First-principles data

When rhombohedral Rh4Sb4SeS3 (No. 146) ((0001) biaxial strain, ε_∥ = +3%, ε_⊥ = 0) is calculated with LDA, the theoretical smallest direct gap is 1.077 eV.